GGA-PBE run on LiC in Immm, B substituting for C, 1 in 16 (remark: doubtful: it includes the strain energy of another functional's geometry) finished: substitution energy = 2.54 eV
PET-OMat-S (machine-learned potential) run on sodium yttrium sulfide in R-3m, no. 166, Bi at the Y position, 1 in 7 finished: substitution energy = 4.50 eV
GGA-PBE run on HfTaNb2N4 in P3m1, no. 156, C at the N position (next to 3 Hf and 3 Nb), 1 in 16 (remark: doubtful: it includes the strain energy of another functional's geometry) finished: substitution energy = 1.24 eV
MS2 run on Ca3PbF8 in Pm-3m, no. 221, S at the F position, 1 in 16 (remark: doubtful: it includes the strain energy of another functional's geometry) finished: substitution energy = 6.06 eV
GGA-PBE run on GeSi2N4 in Pm, C substituting for N (site 3 of 8), 1 in 16 (remark: doubtful: it includes the strain energy of another functional's geometry) finished: substitution energy = 2.85 eV
PET-OMat-S (machine-learned potential) run on galena (lead sulphide) in Fm-3m, no. 225, As at the S position, 1 in 16 finished: substitution energy = 1.51 eV
MACE-MPA-0 (machine-learned potential) run on Si2GeSn in P-4m2, Sb substituting for Sn, under +2% of biaxial strain in the (001) plane, 1 in 8 finished: substitution energy = 0.19 eV
r²SCAN run on SrCuNiAs2 in I-4m2, no. 119, Ge at the As position, 1 in 10 (remark: doubtful: it includes the strain energy of another functional's geometry) finished: substitution energy = 0.38 eV
r²SCAN run on Ni3IrSi4 in Pm, no. 6, Ga at the Si position (site 4 of 4), 1 in 16 (remark: doubtful: it includes the strain energy of another functional's geometry) finished: substitution energy = 0.29 eV
PET-OMat-S (machine-learned potential) run on niobium metal, Ta at a substitutional site, 1 in 32 finished: substitution energy = -0.01 eV
r²SCAN run on TiSnSe4 in P3m1, Ga substituting for Ti, 1 in 4 (remark: doubtful: it includes the strain energy of another functional's geometry) finished: substitution energy = 3.17 eV
GGA-PBEsol run on HfZrTiN3 in C2, no. 5, C at the N position (site 2 of 3), 1 in 15 finished: substitution energy = 1.78 eV
PET-OMat-S (machine-learned potential) run on Ge3Si in P3m1, Al substituting for Si (site 2 of 2), 1 in 8 finished: substitution energy = 0.21 eV
GGA-PBEsol run on ScCu2GaO4 in P-3m1, no. 164, Cd at the Ga position, 1 in 4 finished: substitution energy = 2.55 eV
SevenNet-l3i5 (machine-learned potential) run on Li4RhH4 in I4/m, no. 87, O at the H position, 1 in 16 finished: substitution energy = -2.63 eV
revPBE run on Ga2Al5As7 in P1, no. 1, Zn at the Ga position, 1 in 4 (remark: doubtful: it includes the strain energy of another functional's geometry) finished: substitution energy = 0.86 eV
PET-OMat-S (machine-learned potential) run on GeBi2Te4 in R-3m, Sb substituting for Te (6-fold site), 1 in 16 (remark: doubtful: it includes the strain energy of another functional's geometry) finished: substitution energy = 0.89 eV
vdW-DF-C09 run on Heusler LiAg2In in Fm-3m, no. 225, Mg at the Ag position, 1 in 16 (remark: doubtful: it includes the strain energy of another functional's geometry) finished: substitution energy = 0.05 eV
r²SCAN run on NiCu2 in Fm-3m, no. 225, Mn at the Ni position, 1 in 8 finished: substitution energy = -0.06 eV
GGA-PBEsol run on WMo2C3 in P-6m2, no. 187, vanadium at the W position, 1 in 4 (remark: doubtful: it includes the strain energy of another functional's geometry) finished: substitution energy = 0.14 eV
GGA-PBEsol run on HgCdZn2S4 in P3m1, no. 156, Ga at the Zn position (site 2 of 2), 1 in 8 finished: substitution energy = 1.07 eV
vdW-DF-cx run on MgRh2O4 in I41/amd, Ir substituting for Rh, 1 in 8 finished: substitution energy = 0.92 eV
WC run on rock-salt VC in Fm-3m, S substituting for C, 1 in 16 (remark: doubtful: it includes the strain energy of another functional's geometry) finished: substitution energy = 0.24 eV
LDA run on Re2B in I4/mcm, no. 140, Cr at the Re position, 1 in 16 finished: substitution energy = -0.65 eV
PBEsol+D3(BJ) run on calcium indium oxide in I41/amd, no. 141, La at the Ca position, 1 in 4 (remark: doubtful: it includes the strain energy of another functional's geometry) finished: substitution energy = 0.12 eV
LDA run on TiPb2S6 in P-3m1, no. 164, In at the Pb position, 1 in 8 (remark: doubtful: it includes the strain energy of another functional's geometry) finished: substitution energy = -0.82 eV
GGA-PBEsol run on rutile-type iridium dioxide, Sb at the Ir position, 1 in 8 (remark: doubtful) finished: substitution energy = -1.34 eV
r²SCAN run on AlIn2GaO6 in P-6m2, no. 187, Sn at the In position, 1 in 6 finished: substitution energy = 1.64 eV
r2SCAN+D3(BJ)-ATM run on MoSSe in R3m, no. 160, P at the S position, under -3% of biaxial strain in the (0001) plane (on the ordered crystal's own axes), 1 in 12 finished: substitution energy = 2.10 eV
GGA-PBE run on WMoGe2Si2 in P4mm, no. 99, Nb at the W position, 1 in 4 finished: substitution energy = -0.81 eV
SevenNet-0 (machine-learned potential) run on titanium orthosilicate in Cmmm, no. 65, B at the Si position, 1 in 4 finished: substitution energy = 3.50 eV
GGA-PBEsol run on B2PN in P-4m2, no. 115, C at the P position, 1 in 8 (remark: doubtful: it includes the strain energy of another functional's geometry) finished: substitution energy = -0.32 eV